single Cu adatom on 0.25 ML I/Cu(111)
functional: r2SCAN+rVV10
remark: the added element's arrangement is assumed
shortest distance to an Cu atom at the transition state of the lowest-barrier hop: 2.38 Å
adatom z coordinate at the saddle point of the easiest hop, with the clean surface's topmost atom at z = 0: -0.30 Å
QTAIM (Bader) charge at the saddle point of the lowest-barrier hop: 0.30 e
magnitude of the Hirshfeld atomic spin population N↑ − N↓ of the adatom at the easiest hop's saddle point: 0.00 μ_B

amorphous InGaZnO4 of low density (4.75 g/cm³), O atom (neighbours Ga at 1.88 Å (which has 4 O), Ga at 1.91 Å (4 O), In at 2.29 Å (5 O); 2.28 Å from the defect) at an O vacancy (charge +2; the missing O was bonded to 2 In and 1 Ga; nearest metals In at 1.9 Å, In at 2.5 Å, Ga at 2.7 Å, Ga at 3.4 Å and In at 3.8 Å)
functional: HSE06 ΔSCF on r2SCAN geometries
remark: not checked against measurements; a learned potential made the glass; without the cell's charged background, about 0.2 eV higher per unit of positive charge
core-electron binding energy shift ΔCEBE of O 1s from the O mean in the defect-free film: 0.65 eV

CoSi2 (Fm-3m, cubic), fluorite phase, compressive loading parallel to [110], uniaxial stress condition
functional: DFT (PBEsol)
σ_true (compression positive) at compressive strain ε = 0.8%: 1.62 GPa
σ_true (compression positive) at compressive strain ε = 2%: 3.69 GPa
σ_true (compression positive) at compressive strain ε = 4%: 6.25 GPa

SrAl2H2 (P-3m1), r2SCAN structure
functional: LAK
remark: its Fermi surface is small, so slight doping could change this greatly
ρ₀λ product along a (constant mean free path approximation): 167 ×10⁻¹⁶ Ω m²
(ρ₀λ)_c, constant mean free path: 227 ×10⁻¹⁶ Ω m²
resistivity times electron mean free path (same λ for all states, from the directional mean of the conductivity): 184 ×10⁻¹⁶ Ω m²

WC (P-6m2, hexagonal), silver on the tungsten site (AgW)
functional: PBEsol on r2SCAN geometries
remark: not checked against measurements
E_sol(Ag), μ_Ag = E_bulk(Ag), μ_W = E_bulk(W): 5.68 eV

SiO2/4H-SiC stack with (0001) and (000-1) interfaces (model 2), Si atom (bonded to 4 O at 1.61 to 1.62 Å; 4.7 Å into the amorphous SiO2 from the interface at the C face (000-1) of 4H-SiC) in a stack
functional: hybrid DFT (HSE06)
remark: one small model of the interface
silicon partial atomic charge (IAO scheme, ground state): 1.85 e

gas-phase dissociative electron attachment e⁻ + TaEtCl4 → TaCl4⁻ + C2H5
functional: B2GP-PLYP-D3(BJ)//ωB97X-D3(BJ)
remark: not checked against measurements; a ground state's spin is unsure
E_th (thermochemical, 0 K): 0.58 eV

Al(CH3)3Cl* + TaCl4* -> Al(CH3)2Cl* + Ta(CH3)Cl4* on Al-terminated Al3Ta (110)
functional: rev-vdW-DF2
d_TS(Al-C), breaking bond: 2.53 Å
C-Ta bond length in the transition state (forming bond): 3.00 Å
imaginary frequency of the transition state (magnitude, rigid slab): 54 cm^-1
q_Bader(ads) at the TS: -2.24 e
ZPVE correction to the forward barrier height: 0.03 eV

Ca3Ga5 (Cmcm, orthorhombic), crystal structure from r²SCAN, cell edges a, b, c in order of increasing length
functional: PBEsol + Boltzmann transport with a constant relaxation time
remark: the same calculation in r2SCAN missed its lab check on Hall coefficients for a constant mean free path; so anisotropic that a polycrystal's value can lie far from the mean
normal Hall coefficient at 295 K (low field along a, negative for n-type conduction): 1.96 ×10⁻¹⁰ m³/C
ordinary Hall effect (OHE) coefficient in a weak b-axis magnetic field at 295 K (negative for electrons): 7.18 ×10⁻¹⁰ m³/C
low-field ordinary R_H (295 K, H ∥ c): 10.6 ×10⁻¹⁰ m³/C
ordinary Hall effect (OHE) coefficient averaged over orientations at 295 K (weak field, negative for electrons): 6.58 ×10⁻¹⁰ m³/C

gaseous Ta(CH3O)5, 10 Pa diluted in 100 Pa N2
functional: unimolecular rate theory on CCSD(T)//PBE0-D3(BJ)
remark: the same calculation in ωB97M-V missed its lab check on main-group rates; faster routes may be missing
log10 of the total first-order rate constant for one-step unimolecular decomposition, in s⁻¹, at 100 °C: -18.3
log10 of the total first-order rate constant for one-step unimolecular decomposition, in s⁻¹, at 200 °C: -10.1
log10 of the total first-order rate constant for one-step unimolecular decomposition, in s⁻¹, at 300 °C: -5.3
log10 of the total first-order rate constant for one-step unimolecular decomposition, in s⁻¹, at 400 °C: -2.6
temperature at which the overall one-step unimolecular dissociation rate reaches 0.01 s⁻¹: 430 °C

pair of C11b WSi2(110) leads with 7.1 × 10¹⁴ atoms cm⁻² of Cl between them, lower layer first, close-packed rows parallel
functional: r2SCAN + Landauer transport
remark: this method missed its lab check on sharp joins of pure metals; an idealized interface; sensitive to the cell, as the crystal has few channels
specific resistance (resistance × area): 12.3 fΩ m²
mean probability of electron backscattering at the interface: 61.9 %
specific Landauer conductance (per unit area): 0.05018 ×10¹⁵ S/m²

dissociative ionization of gaseous AlH2(OSiH3) to AlH2⁺ + SiH3O + 2e⁻ by electron impact
functional: CCSD(T)//ωB97X-D3(BJ)
remark: not checked against measurements
E_th (thermochemical, 0 K): 13.02 eV